Computed values

[r2SCAN+rVV10] α-cristobalite SiO₂(101) surface with 4.9 single silanol groups per nm², band of the twist of CH2 bonded to C and Ru (mixed with the rock of CH2 bonded to C and Ru; 2 modes per cell) at the reacting site after the step O-H* + Ru(EtCp)(dmpd) → O-Ru(dmpd)* + EtCpH (dmpd = 2,4-dimethylpentadienyl), 1.6 nm² surface cell (remark: such values missed their lab check in r2SCAN+rVV10; the product may have lower forms): ν̃_harm of the band's lowest-wavenumber component = 832 cm^-1, harmonic vibrational frequency of the band's highest mode = 858 cm^-1
[PBE0-D3(BJ)//ωB97X-D3(BJ)] gaseous Mn(OH)(Me-amd)⁻, quintet, anion of: (N,N'-dimethylacetamidinato)(hydroxo)manganese: quintet → septet electronic energy change ΔEel = 0.13 eV
[RPBE on rescaled r2SCAN geometries] TiB2 in P6/mmm, interstitial C, another low site, C next to 2 B and 3 Ti, 1.61 Å from the nearest ideal B site (remark: not checked against measurements): relative energy above the r2SCAN lowest-energy site, where C has 2 B nearest neighbors and host B atoms are relaxed off their lattice sites, no ZPE = 0.09 eV
[TASK on r2SCAN+rVV10 geometries] γ-InSe in space group R3m with Cd on 3.12% of its In sites, N(Cd) = 5.3×10²⁰ cm⁻³, 3D bulk layered phase, charge-neutral ordered dopants, site bonded to 3 Se and 1 In, lower half of its layer along z, undoped r2SCAN+rVV10 cell, 3m dopant site, no spin-orbit (remark: the same calculation in HSE06 missed its lab check; another form is close in energy, and other methods may prefer it): theoretical band gap change of the undoped host at the same hole concentration in a jellium background = 0.018 eV, increase in the optical gap ΔEg,opt (undoped host, equal hole density in jellium) = 0.624 eV, optical mass m_opt with the acceptors replaced by host atoms and jellium at the same hole count = 0.581 m₀, unscreened intraband plasma energy ħω_p of the undoped host cell charged with an equal number of holes in jellium = 1.12 eV
[DFT (r2SCAN)] wurtzite GaN in P6₃mc, Ge(Ga)-Fᵢ, charge 0, Cs symmetry, local vibrational mode: the 7th highest of 8 found about its light atoms, in a phonon gap (remark: its lab check passed, but had no case like this; further local modes may be missing): harm. freq. = 396 cm^-1
[r2SCAN on r2SCAN+rVV10 geometries] a-ZrSiO₄, one H2O molecule, at one cell's bottleneck, in a ring of 1 Zr, 6 Si and 7 O atoms, centred 1.88 Å from the nearest atom of the undisturbed glass, closest contact H to O 1.92 Å (remark: not checked against measurements; a learned potential made the glass; for the intact gas, which may also react with the glass; a lower path may be missing): permeation activation energy EP (maximum along the most favorable pathway through the glass, measured from the free gas) = 0.77 eV, bottleneck energy of the easiest diffusion path through the glass, relative to the most stable site = 1.64 eV
[PBEsol ΔSCF on r2SCAN+rVV10 geometries] hydroxylated monoclinic ZrO₂(1̄11) surface (4.5 bridging OH/nm²), Ta atom (bonded to 5 N, and to O of the surface) of intact adsorbed Ta(NMe2)5, adsorbed at an areal density of 0.75/nm² (remark: its lab check passed, but had no case like this; its calibration, in a metal, may not carry over; at best metastable, as a reacted form is lower; a bond of the surface opens; less sure for a transition metal in a compound): Ta 4f7/2 binding energy (referenced to the vacuum level of the adsorbate-free surface, calibrated to one measured line) = 28.06 eV
[hybrid DFT (HSE06)] Hf₀.₅Zr₀.₅O₂ (orthorhombic, (100) orientation) on SiO₂ (amorphous), Zr atom (bonded to 6 O at 1.99 to 2.26 Å; 2.1 Å from the defect's centre; 4.1 Å into the orthorhombic Hf0.5Zr0.5O2 from the interface) at an O vacancy (charge 0; 5.9 Å into the orthorhombic Hf0.5Zr0.5O2 from the interface) in a stack (remark: one small model of the interface; the alloy is an ordered stand-in): net charge on Zr from ground-state IAO population analysis = 1.37 e
[r2SCAN+rVV10] clean GaAs(111)A-2×2, reaction H2S(g) → SH* + H* (dissociative adsorption; SH goes to the Ga atom and H to the As atom) at two bonded surface atoms (bare Ga and bare As), 1.66 nm² cell: d(S-Ga) of the new bond, product = 2.25 Å, d(H-As) of the new bond, product = 1.51 Å
[rev-vdW-DF2] Rh(hfac)(CO)2 adsorbed on Rh(111) precovered with 5.7 CO per nm², 1.57 nm² cell, hfac: hexafluoroacetylacetonate: nearest-neighbour distance from adsorbate Rh to surface Rh = 2.47 Å, d_min(C–Rh), adsorbate C to surface Rh = 2.00 Å, largest Rh-C bond length inside the adsorbate = 2.02 Å, largest C-O bond length inside the adsorbate = 1.34 Å, largest Rh-O bond length inside the adsorbate = 2.12 Å, longest intra-adsorbate C-C bond length = 1.54 Å
[r2SCAN molecular dynamics] AlAs in F4̄3m, As primary knock-on atom (PKA), individual trajectory, 144-atom cell, T = 0 K, struck atom bound to 4 Al atoms and given 13.1 eV of kinetic energy, directed about 3° from [100] and 52° from the direction of a bonding partner, Al atom 4.3 Å forward along the recoil axis at a lateral offset of 1.9 Å (remark: an atom ends near the limit at which its site counts as vacant): number of Al lattice sites left unoccupied = 0.00, number of As lattice sites left unoccupied = 0.00
[r2SCAN with semicore states] amorphous In-Ga-Zn oxide (In:Ga:Zn = 3:1:1), O atom (bonded to 2 In and 1 Zn at 1.93 to 2.11 Å), defect-free, quenched sample 8 (remark: such values missed their lab check; a learned potential made the glass): ¹⁷O QCC (C_Q) = 4.12 MHz
[RPBE on rescaled r2SCAN geometries] Si₂Zr in Cmcm, point defect Arᵢ, competing low-energy geometry, Ar_Si plus the kicked-out Si in an off-lattice position, Ar coordination: 2 Zr + 7 Si, d(Ar–nearest ideal Si site) = 0.66 Å (remark: not checked against measurements): relative energy E_rel with respect to the site most favoured by r2SCAN (Ar with 2 Zr and 7 Si neighbours, host Si pushed off its lattice site, no zero-point correction) = 0.03 eV
[G0W0@ωB97X-D3(BJ)//ωB97X-D3(BJ)] gaseous Ga(tBu), name: (tert-butyl)gallium (remark: not checked against measurements): vertical ionization energy from occupied level 8 (counted from the HOMO, degenerate levels as one) = 17.8 eV, vertical ionization energy from occupied level 9 (counted from the HOMO, degenerate levels as one) = 22.2 eV, vertical ionization energy from occupied level 10 (counted from the HOMO, degenerate levels as one) = 25.2 eV, vertical ionization energy from occupied level 11 (counted from the HOMO, degenerate levels as one) = 25.2 eV, vertical ionization energy from occupied level 12 (counted from the HOMO, degenerate levels as one) = 25.8 eV
[PBEsol ΔSCF on r2SCAN+rVV10 geometries] HfO₂(1̄11) (monoclinic, fluorinated, F coverage 18.3 nm⁻²), O atom (bonded to H and C; donating an H bond to F) of intact adsorbed EtCOOH, adsorbed at an areal density of 0.76/nm² (remark: its lab check passed, but had no case like this; the surface is metastable, as it has a lower form; a bond of the surface opens): O 1s binding energy (referenced to the vacuum level of the adsorbate-free surface, calibrated to one measured line) = 540.32 eV, O 1s binding energy shift relative to the substrate peak = 2.49 eV
[TASK] near-interface O vacancy in a-SiO₂/β-Ga₂O₃(010), 5.3 Å from interface 1 on the β-Ga₂O₃ side, 3-fold Ga-coordinated site (remark: one site in one model; a metastable level in HSE06; the same calculation in HSE06 missed its lab check): (+2/+1) charge transition level above the VBM of β-Ga₂O₃ = 2.38 eV, (+1/0) charge transition level above the VBM of β-Ga₂O₃ = 1.91 eV